DFT results

Q: What does r2SCAN meta-GGA give for LuYNiRh (space group F$\bar{4}$3m, cubic)?
A: The volume per atom is 18.9 Å^3/atom.

Q: What does rev-vdW-DF2 give for WSiP$_3$ (space group R3m, rhombohedral)?
A: The volume per atom is 17.9 Å^3/atom.

Q: What does r²SCAN+rVV10 give for ordered Cd$_{0.5}$Zn$_{0.5}$Sb$_2$ (space group F222, orthorhombic)?
A: The volume per atom is 29.2 Å^3/atom.

Task: estimate the r2SCAN meta-GGA result for half-Heusler ScNiBi.
Answer: volume per atom 19.9 Å^3/atom